## gas-phase silylation reaction ZnCl2 + Si2H6 → Zn(SiH3)Cl + SiH3Cl
transition-state theory with Eckart tunneling on ωB97M-V//ωB97X-D3(BJ) results
remark: not checked against measurements
base-10 logarithm of the limiting high-pressure rate constant k_∞ in cm³ molecule⁻¹ s⁻¹ at 100 °C: -29.9
base-10 logarithm of the limiting high-pressure rate constant k_∞ in cm³ molecule⁻¹ s⁻¹ at 200 °C: -26.4
base-10 logarithm of the limiting high-pressure rate constant k_∞ in cm³ molecule⁻¹ s⁻¹ at 300 °C: -24.0
base-10 logarithm of the limiting high-pressure rate constant k_∞ in cm³ molecule⁻¹ s⁻¹ at 400 °C: -22.3

## the gas-phase protolysis SiH(CH3)3 + HI → SiI(CH3)3 + H2
transition-state theory with Eckart tunneling on r2SCAN-D4//ωB97X-D3(BJ) results
remark: the same calculation in ωB97M-V missed its lab check on rates
base-10 logarithm of the limiting high-pressure rate constant k_∞ in cm³ molecule⁻¹ s⁻¹ at 100 °C: -28.1
base-10 logarithm of the limiting high-pressure rate constant k_∞ in cm³ molecule⁻¹ s⁻¹ at 200 °C: -24.9
base-10 logarithm of the limiting high-pressure rate constant k_∞ in cm³ molecule⁻¹ s⁻¹ at 300 °C: -22.8
base-10 logarithm of the limiting high-pressure rate constant k_∞ in cm³ molecule⁻¹ s⁻¹ at 400 °C: -21.2

## the gas-phase abstraction GeCl4 + CH3 → GeCl3 + CH3Cl
transition-state theory with Eckart tunneling on PBE0-D3(BJ)//ωB97X-D3(BJ) results
base-10 logarithm of the limiting high-pressure rate constant k_∞ in cm³ molecule⁻¹ s⁻¹ at 100 °C: -19.9
base-10 logarithm of the limiting high-pressure rate constant k_∞ in cm³ molecule⁻¹ s⁻¹ at 200 °C: -18.3
base-10 logarithm of the limiting high-pressure rate constant k_∞ in cm³ molecule⁻¹ s⁻¹ at 300 °C: -17.3
base-10 logarithm of the limiting high-pressure rate constant k_∞ in cm³ molecule⁻¹ s⁻¹ at 400 °C: -16.6

## gas-phase abstraction Ir(EtCp)(chd) + CH3 → Ir(cyclo[C(CH2CH2)CHCHCHCH])(chd) + CH4, chd: 1,3-cyclohexadiene
transition-state theory with Eckart tunneling on PBE0-D3(BJ)//ωB97X-D3(BJ) results
remark: not checked against measurements
base-10 logarithm of the limiting high-pressure rate constant k_∞ in cm³ molecule⁻¹ s⁻¹ at 100 °C: -18.7
base-10 logarithm of the limiting high-pressure rate constant k_∞ in cm³ molecule⁻¹ s⁻¹ at 200 °C: -17.7
base-10 logarithm of the limiting high-pressure rate constant k_∞ in cm³ molecule⁻¹ s⁻¹ at 300 °C: -17.0
base-10 logarithm of the limiting high-pressure rate constant k_∞ in cm³ molecule⁻¹ s⁻¹ at 400 °C: -16.5

## the gas-phase reaction Al(CH3)3 + SiH3OH → Al(OSiH3)(CH3)2 + CH4, second reactant: a molecular model of a lone silanol, in its smallest model; surface modeled: silica
transition-state theory with Eckart tunneling on PBE0-D3(BJ)//ωB97X-D3(BJ) results
remark: not checked against measurements; overstated, as the saddle lies below the reactants
base-10 logarithm of the limiting high-pressure rate constant k_∞ in cm³ molecule⁻¹ s⁻¹ at 100 °C: -10.4
base-10 logarithm of the limiting high-pressure rate constant k_∞ in cm³ molecule⁻¹ s⁻¹ at 200 °C: -11.2
base-10 logarithm of the limiting high-pressure rate constant k_∞ in cm³ molecule⁻¹ s⁻¹ at 300 °C: -11.7
base-10 logarithm of the limiting high-pressure rate constant k_∞ in cm³ molecule⁻¹ s⁻¹ at 400 °C: -12.0

## gas-phase abstraction Pt(MeCp)(CH3)3 + CH3 → Pt(cyclo[C(CH2)CHCHCHCH])(CH3)3 + CH4
transition-state theory with Eckart tunneling on r2SCAN-D4//ωB97X-D3(BJ) results
remark: not checked against measurements
base-10 logarithm of the limiting high-pressure rate constant k_∞ in cm³ molecule⁻¹ s⁻¹ at 100 °C: -16.0
base-10 logarithm of the limiting high-pressure rate constant k_∞ in cm³ molecule⁻¹ s⁻¹ at 200 °C: -15.5
base-10 logarithm of the limiting high-pressure rate constant k_∞ in cm³ molecule⁻¹ s⁻¹ at 300 °C: -15.1
base-10 logarithm of the limiting high-pressure rate constant k_∞ in cm³ molecule⁻¹ s⁻¹ at 400 °C: -14.8

## abstraction SnCl2(g) + SiH3(g) → SnCl(g) + SiH3Cl(g)
transition-state theory with Eckart tunneling on CCSD(T)//ωB97X-D3(BJ) results
remark: this method's rates of abstraction were about tenfold off measurements; overstated, as the saddle lies below the reactants; its basis overbinds saddles with such heavy atoms, so the barrier is probably too low
base-10 logarithm of the limiting high-pressure rate constant k_∞ in cm³ molecule⁻¹ s⁻¹ at 100 °C: -10.1
base-10 logarithm of the limiting high-pressure rate constant k_∞ in cm³ molecule⁻¹ s⁻¹ at 200 °C: -10.8
base-10 logarithm of the limiting high-pressure rate constant k_∞ in cm³ molecule⁻¹ s⁻¹ at 300 °C: -11.2
base-10 logarithm of the limiting high-pressure rate constant k_∞ in cm³ molecule⁻¹ s⁻¹ at 400 °C: -11.5

## vapor-phase conversion of NbF5 to Nb((CH3)3CNH)F4 by protonolysis with (CH3)3CNH2 (byproduct HF)
transition-state theory with Eckart tunneling on PW6B95-D3(BJ)//ωB97X-D3(BJ) results
remark: the same calculation in ωB97M-V missed its lab check on rates; the pair may be trapped as a complex
base-10 logarithm of the limiting high-pressure rate constant k_∞ in cm³ molecule⁻¹ s⁻¹ at 100 °C: -19.4
base-10 logarithm of the limiting high-pressure rate constant k_∞ in cm³ molecule⁻¹ s⁻¹ at 200 °C: -18.3
base-10 logarithm of the limiting high-pressure rate constant k_∞ in cm³ molecule⁻¹ s⁻¹ at 300 °C: -17.6
base-10 logarithm of the limiting high-pressure rate constant k_∞ in cm³ molecule⁻¹ s⁻¹ at 400 °C: -17.0

## the gas-phase oxidative addition CuCl + H2O → CuH(OH)Cl
transition-state theory with Eckart tunneling on r2SCAN-D4//ωB97X-D3(BJ) results
remark: the same calculation in ωB97M-V missed its lab check on rates; needs a change of spin, so may be far slower; may be far slower at low pressure; a path in another spin may be far faster
log10 of the HPL rate coefficient (cm³ molecule⁻¹ s⁻¹) on the triplet PES at 100 °C: -41.1
log10 of the HPL rate coefficient (cm³ molecule⁻¹ s⁻¹) on the triplet PES at 200 °C: -34.9
log10 of the HPL rate coefficient (cm³ molecule⁻¹ s⁻¹) on the triplet PES at 300 °C: -30.8
log10 of the HPL rate coefficient (cm³ molecule⁻¹ s⁻¹) on the triplet PES at 400 °C: -27.8

## homogeneous gas reaction in which Co(CH2CHCH2)(CO)2 oxidatively adds SiH4 to afford CoH(CH2CHCH2)(SiH3)(CO)2
transition-state theory with Eckart tunneling on PW6B95-D3(BJ)//ωB97X-D3(BJ) results
remark: the same calculation in ωB97M-V missed its lab check on rates; part of the path wasn't followed, so the barrier may be higher; overstated, as the saddle lies below the reactants; may be far slower at low pressure
base-10 logarithm of the limiting high-pressure rate constant k_∞ in cm³ molecule⁻¹ s⁻¹ at 100 °C: -14.5
base-10 logarithm of the limiting high-pressure rate constant k_∞ in cm³ molecule⁻¹ s⁻¹ at 200 °C: -14.3
base-10 logarithm of the limiting high-pressure rate constant k_∞ in cm³ molecule⁻¹ s⁻¹ at 300 °C: -14.2
base-10 logarithm of the limiting high-pressure rate constant k_∞ in cm³ molecule⁻¹ s⁻¹ at 400 °C: -14.0

## gas-phase silylation Ru(MeCp)2 + SiH4 → Ru(MeCp)(SiH3) + MeCpH, MeCpH: 1-methylcyclopentadiene
transition-state theory with Eckart tunneling on r2SCAN-D4//ωB97X-D3(BJ) results
remark: not checked against measurements; in ωB97M-V at 300 °C it's limited by the products' separation, so only an upper bound
base-10 logarithm of the limiting high-pressure rate constant k_∞ in cm³ molecule⁻¹ s⁻¹ at 100 °C: -45.4
base-10 logarithm of the limiting high-pressure rate constant k_∞ in cm³ molecule⁻¹ s⁻¹ at 200 °C: -37.0
base-10 logarithm of the limiting high-pressure rate constant k_∞ in cm³ molecule⁻¹ s⁻¹ at 300 °C: -31.5
base-10 logarithm of the limiting high-pressure rate constant k_∞ in cm³ molecule⁻¹ s⁻¹ at 400 °C: -27.6

## gas-phase reaction SiCl3(CH2CH2CH3) + cyclo[OSiH2OSiH2] → SiCl2(CH2CH2CH3)(OSiH2OSiH2Cl), second reactant: a molecular model of a siloxane ring of two Si; surface modeled: silica
transition-state theory with Eckart tunneling on PBE0-D3(BJ)//ωB97X-D3(BJ) results
remark: not checked against measurements
base-10 logarithm of the limiting high-pressure rate constant k_∞ in cm³ molecule⁻¹ s⁻¹ at 100 °C: -20.1
base-10 logarithm of the limiting high-pressure rate constant k_∞ in cm³ molecule⁻¹ s⁻¹ at 200 °C: -19.2
base-10 logarithm of the limiting high-pressure rate constant k_∞ in cm³ molecule⁻¹ s⁻¹ at 300 °C: -18.5
base-10 logarithm of the limiting high-pressure rate constant k_∞ in cm³ molecule⁻¹ s⁻¹ at 400 °C: -18.0